At the HSE06 on r2SCAN geometries level, an O atom (bonded to 3 In and 1 Zn; 3.11 Å from the defect) at interstitial H (charge -1; as a hydroxyl; nearest metals Zn at 2.3 Å, Zn at 2.6 Å, In at 2.9 Å, In at 3.0 Å and In at 3.3 Å) in low-density a-InGaZnO4 (ρ = 5.24 g/cm³) (remark: such values missed their lab check; a learned potential made the glass; metals trap two of the electrons, and in HSE06 such forms are almost never as stable as charge +1) shows a nuclear quadrupole coupling constant C_Q of ¹⁷O of -1.24 MHz.